DFT results

KLi2AcI6 (space group R3) by r²SCAN+rVV10 → mean atoms-in-molecules (AIM) charge on K 0.84 e, mean atoms-in-molecules (AIM) charge on Li 0.91 e, mean atoms-in-molecules (AIM) charge on Ac 2.07 e, mean atoms-in-molecules (AIM) charge on I -0.79 e
Sr2CdP2 (space group Cmc21) by r²SCAN+rVV10 → mean atoms-in-molecules (AIM) charge on Sr 1.42 e, mean atoms-in-molecules (AIM) charge on Cd 0.34 e, mean atoms-in-molecules (AIM) charge on P -1.60 e
YTiFe4 (space group F-43m) by DFT (r2SCAN) → mean atoms-in-molecules (AIM) charge on Y 1.45 e, mean atoms-in-molecules (AIM) charge on Ti 1.08 e, mean atoms-in-molecules (AIM) charge on Fe -0.63 e
ScCuZn (space group P-62m) by DFT (r2SCAN) → mean atoms-in-molecules (AIM) charge on Sc 1.56 e, mean atoms-in-molecules (AIM) charge on Cu -1.10 e, mean atoms-in-molecules (AIM) charge on Zn -0.45 e
BaAgZnGa2 (space group I-4m2) by DFT (r2SCAN) → mean atoms-in-molecules (AIM) charge on Ba 1.24 e, mean atoms-in-molecules (AIM) charge on Ag -0.48 e, mean atoms-in-molecules (AIM) charge on Zn -0.14 e, mean atoms-in-molecules (AIM) charge on Ga -0.31 e
Cs2TlHCl6 (space group I4mm) by r²SCAN+rVV10 → mean atoms-in-molecules (AIM) charge on Cs 0.88 e, mean atoms-in-molecules (AIM) charge on Tl 1.33 e, mean atoms-in-molecules (AIM) charge on H 0.37 e, mean atoms-in-molecules (AIM) charge on Cl -0.58 e
Ti4Au3Al2 (space group C2/m) by DFT (r2SCAN) → mean atoms-in-molecules (AIM) charge on Ti 1.04 e, mean atoms-in-molecules (AIM) charge on Au -1.97 e, mean atoms-in-molecules (AIM) charge on Al 0.86 e
Ba2GaSn (space group P21/m) by DFT (r2SCAN) → mean atoms-in-molecules (AIM) charge on Ba 1.17 e, mean atoms-in-molecules (AIM) charge on Ga -0.97 e, mean atoms-in-molecules (AIM) charge on Sn -1.37 e
CsAg2IrCl8 (space group P-1) by r²SCAN+rVV10 → mean atoms-in-molecules (AIM) charge on Cs 0.88 e, mean atoms-in-molecules (AIM) charge on Ag 0.76 e, mean atoms-in-molecules (AIM) charge on Ir 1.19 e, mean atoms-in-molecules (AIM) charge on Cl -0.45 e
Ca5Pd2Sb (space group I4/mcm) by DFT (r2SCAN) → mean atoms-in-molecules (AIM) charge on Ca 1.29 e, mean atoms-in-molecules (AIM) charge on Pd -2.06 e, mean atoms-in-molecules (AIM) charge on Sb -2.31 e
Fe7Pt (space group Im-3m) by DFT (r2SCAN) → mean atoms-in-molecules (AIM) charge on Fe 0.19 e, mean atoms-in-molecules (AIM) charge on Pt -1.32 e
La3GaO6 (space group Cmc21) by DFT (r2SCAN) → mean atoms-in-molecules (AIM) charge on La 2.14 e, mean atoms-in-molecules (AIM) charge on Ga 1.84 e, mean atoms-in-molecules (AIM) charge on O -1.38 e
MgH2Se2O8 (space group P21/c) by DFT (r2SCAN) → mean atoms-in-molecules (AIM) charge on Mg 1.79 e, mean atoms-in-molecules (AIM) charge on H 0.66 e, mean atoms-in-molecules (AIM) charge on Se 3.02 e, mean atoms-in-molecules (AIM) charge on O -1.14 e
RbCoH4 (space group C2/m) by DFT (r2SCAN) → mean atoms-in-molecules (AIM) charge on Rb 0.82 e, mean atoms-in-molecules (AIM) charge on Co 0.51 e, mean atoms-in-molecules (AIM) charge on H -0.33 e
VNi4Pd2 (space group P1) by DFT (r2SCAN) → mean atoms-in-molecules (AIM) charge on V 1.21 e, mean atoms-in-molecules (AIM) charge on Ni -0.09 e, mean atoms-in-molecules (AIM) charge on Pd -0.42 e
C6I2F4 (space group P21/c) by r²SCAN+rVV10 → mean atoms-in-molecules (AIM) charge on C 0.37 e, mean atoms-in-molecules (AIM) charge on I 0.26 e, mean atoms-in-molecules (AIM) charge on F -0.68 e
Mg6PtAu5 (space group Immm) by DFT (r2SCAN) → mean atoms-in-molecules (AIM) charge on Mg 1.62 e, mean atoms-in-molecules (AIM) charge on Pt -1.98 e, mean atoms-in-molecules (AIM) charge on Au -1.55 e
Pb2Zn3(PO4)2(TeO3)2 (space group P21/c) by DFT (r2SCAN) → mean atoms-in-molecules (AIM) charge on Pb 1.52 e, mean atoms-in-molecules (AIM) charge on Zn 1.40 e, mean atoms-in-molecules (AIM) charge on P 3.86 e, mean atoms-in-molecules (AIM) charge on Te 2.38 e, mean atoms-in-molecules (AIM) charge on O -1.41 e
LaAu4Cd2 (space group I4/mmm) by DFT (r2SCAN) → mean atoms-in-molecules (AIM) charge on La 1.72 e, mean atoms-in-molecules (AIM) charge on Au -0.66 e, mean atoms-in-molecules (AIM) charge on Cd 0.47 e
C3H5CdNO2S (space group P212121) by r²SCAN+rVV10 → mean atoms-in-molecules (AIM) charge on N -1.13 e, mean atoms-in-molecules (AIM) charge on H 0.21 e, mean atoms-in-molecules (AIM) charge on Cd 1.16 e, mean atoms-in-molecules (AIM) charge on C 0.66 e, mean atoms-in-molecules (AIM) charge on O -1.27 e, mean atoms-in-molecules (AIM) charge on S -0.52 e
Ce2Si2O7 (space group P21/c) by r²SCAN+U → mean atoms-in-molecules (AIM) charge on Ce 2.24 e, mean atoms-in-molecules (AIM) charge on Si 3.31 e, mean atoms-in-molecules (AIM) charge on O -1.59 e
BaCaPt2Ga4 (space group Amm2) by DFT (r2SCAN) → mean atoms-in-molecules (AIM) charge on Ba 1.21 e, mean atoms-in-molecules (AIM) charge on Ca 1.43 e, mean atoms-in-molecules (AIM) charge on Pt -1.50 e, mean atoms-in-molecules (AIM) charge on Ga 0.09 e
Ni6Pt (space group C2/m) by DFT (r2SCAN) → mean atoms-in-molecules (AIM) charge on Ni 0.09 e, mean atoms-in-molecules (AIM) charge on Pt -0.56 e
orthorhombic YP5O14 by DFT (r2SCAN) → mean atoms-in-molecules (AIM) charge on Y 2.45 e, mean atoms-in-molecules (AIM) charge on P 3.88 e, mean atoms-in-molecules (AIM) charge on O -1.56 e
Zr5Au3S (space group P63/mcm) by DFT (r2SCAN) → mean atoms-in-molecules (AIM) charge on Zr 1.47 e, mean atoms-in-molecules (AIM) charge on Au -1.96 e, mean atoms-in-molecules (AIM) charge on S -1.48 e
Mg5ZrZn6 (space group Cmmm) by DFT (r2SCAN) → mean atoms-in-molecules (AIM) charge on Mg 1.54 e, mean atoms-in-molecules (AIM) charge on Zr 1.12 e, mean atoms-in-molecules (AIM) charge on Zn -1.47 e
Sc2CuAgSn2 (space group P3m1) by DFT (r2SCAN) → mean atoms-in-molecules (AIM) charge on Sc 1.53 e, mean atoms-in-molecules (AIM) charge on Cu -0.62 e, mean atoms-in-molecules (AIM) charge on Ag -0.90 e, mean atoms-in-molecules (AIM) charge on Sn -0.77 e
ZrNiIrAl (space group F-43m) by DFT (r2SCAN) → mean atoms-in-molecules (AIM) charge on Zr 1.67 e, mean atoms-in-molecules (AIM) charge on Ni -0.62 e, mean atoms-in-molecules (AIM) charge on Ir -2.75 e, mean atoms-in-molecules (AIM) charge on Al 1.69 e
Na4SnTe4 (space group P212121) by r²SCAN+rVV10 → mean atoms-in-molecules (AIM) charge on Na 0.85 e, mean atoms-in-molecules (AIM) charge on Sn 0.82 e, mean atoms-in-molecules (AIM) charge on Te -1.05 e
La2MnPt3Ga4 (space group P-4m2) by DFT (r2SCAN) → mean atoms-in-molecules (AIM) charge on La 1.63 e, mean atoms-in-molecules (AIM) charge on Mn 0.48 e, mean atoms-in-molecules (AIM) charge on Pt -1.48 e, mean atoms-in-molecules (AIM) charge on Ga 0.18 e
CsAc2AgS4 (space group Cmcm) by r²SCAN+rVV10 → mean atoms-in-molecules (AIM) charge on Cs 0.80 e, mean atoms-in-molecules (AIM) charge on Ag 0.28 e, mean atoms-in-molecules (AIM) charge on Ac 2.06 e, mean atoms-in-molecules (AIM) charge on S -1.30 e
Zr5Pb3As (space group P63/mcm) by DFT (r2SCAN) → mean atoms-in-molecules (AIM) charge on Zr 1.20 e, mean atoms-in-molecules (AIM) charge on Pb -1.51 e, mean atoms-in-molecules (AIM) charge on As -1.47 e